Computed values

Calculations on thermal ALD of Rh on Rh(111) from Rh(EtCp)(cod), then H2O (doses: 10 Pa for 2 s then 100 Pa for 10 s, with 5 s purges, cod: 1,5-cyclooctadiene) with a mean-field microkinetic model on optB88-vdW//rev-vdW-DF2 (worse than guessing on published processes) (remark: this model missed its lab check; the model has no sink for the precursor's carbon, so any that stays limits growth; no growth of Rh, with solid C favoured; that may be false, as this functional puts deposition too far uphill) yield a net Rh gain per ALD cycle at a substrate temperature of 100 °C of 0.00 atoms/nm², a net Rh gain per ALD cycle at a substrate temperature of 200 °C of 0.00 atoms/nm² and a net Rh gain per ALD cycle at a substrate temperature of 300 °C of 0.00 atoms/nm².